According to B2GP-PLYP-D3(BJ)//ωB97X-D3(BJ), gaseous SbMe2(NHtBu) (name: (tert-butylamido)dimethylantimony) (remark: not checked against measurements) has a vertical ionization energy of 8.19 eV and an adiabatic ionization energy of 7.35 eV. According to B2GP-PLYP-D3(BJ)//ωB97X-D3(BJ), gaseous PH2(NiPr2) (name: (diisopropylamino)phosphine) (remark: not checked against measurements) has a vertical ionization energy of 8.10 eV. At the B2GP-PLYP-D3(BJ)//ωB97X-D3(BJ) level, gaseous SbCl2(NHtBu) (name: (tert-butylamido)dichloroantimony) (remark: not checked against measurements) shows a vertical ionization energy of 9.07 eV, an adiabatic electron affinity of 1.45 eV and an anion vertical detachment energy of 2.73 eV. At the r2SCAN-D4//ωB97X-D3(BJ) level, gaseous NbF5(PMe3) (name: pentafluoro(trimethylphosphine)niobium) (remark: not checked against measurements) shows a vertical ionization energy of 9.68 eV, an adiabatic ionization energy (the cation is in loosely held pieces) of 8.36 eV, a vertical electron affinity of 0.50 eV, an adiabatic electron affinity of 1.13 eV and an anion vertical detachment energy of 1.63 eV. According to ωB97M-V//ωB97X-D3(BJ), gaseous CuF(hfac) (name: fluoro(hexafluoroacetylacetonato)copper) (remark: not checked against measurements) has a vertical ionization energy of 10.55 eV and an adiabatic electron affinity of 3.12 eV. At the B2GP-PLYP-D3(BJ)//ωB97X-D3(BJ) level, gaseous Co(CF3)(CO)4 (name: tetracarbonyl(trifluoromethyl)cobalt) (remark: not checked against measurements; the double hybrid and the other functionals disagree) shows a vertical ionization energy of 10.06 eV and an adiabatic ionization energy of 9.59 eV. According to ωB97M-V//ωB97X-D3(BJ), gaseous PtMe3(NH2) (name: amidotrimethylplatinum) (remark: not checked against measurements) has a vertical ionization energy of 8.35 eV, an adiabatic ionization energy of 7.64 eV, a vertical electron affinity of 0.32 eV and an adiabatic electron affinity of 1.56 eV. At the B2GP-PLYP-D3(BJ)//ωB97X-D3(BJ) level, gaseous Fe(CO)2(NO)2 (name: dicarbonyldinitrosyliron) (remark: not checked against measurements) shows a vertical ionization energy of 7.87 eV. According to ωB97M-V//ωB97X-D3(BJ), gaseous MoCl5(hmds) (name: (bis(trimethylsilyl)amido)pentachloromolybdenum) (remark: not checked against measurements) has a vertical ionization energy of 9.65 eV. According to B2GP-PLYP-D3(BJ)//ωB97X-D3(BJ), gaseous SiCl3(hmds) (name: (bis(trimethylsilyl)amino)trichlorosilane) (remark: not checked against measurements) has a vertical ionization energy of 9.40 eV, an adiabatic ionization energy of 8.81 eV, an adiabatic electron affinity of 0.35 eV and an anion vertical detachment energy of 2.62 eV. According to B2GP-PLYP-D3(BJ)//ωB97X-D3(BJ), gaseous PtMe2(PMe3) (name: dimethyl(trimethylphosphine)platinum) (remark: not checked against measurements) has a vertical ionization energy of 7.93 eV, an adiabatic ionization energy of 7.09 eV, a vertical electron affinity of 0.06 eV, an adiabatic electron affinity of 0.38 eV and an anion vertical detachment energy of 0.64 eV. At the B2GP-PLYP-D3(BJ)//ωB97X-D3(BJ) level, gaseous AlCl2(hmds) (name: (bis(trimethylsilyl)amido)dichloroaluminium) shows a vertical ionization energy of 9.13 eV. At the PBE0-D3(BJ)//ωB97X-D3(BJ) level, gaseous Mg(OH)(acac) (name: (acetylacetonato)(hydroxo)magnesium) (remark: not checked against measurements) shows a vertical ionization energy of 8.73 eV, an adiabatic ionization energy of 8.47 eV, an adiabatic electron affinity of 0.34 eV and an anion vertical detachment energy of 0.64 eV. At the ωB97M-V//ωB97X-D3(BJ) level, gaseous Cr(CO)4(N2) (name: tetracarbonyl(dinitrogen)chromium) (remark: far from the other functionals) shows a vertical ionization energy of 7.68 eV.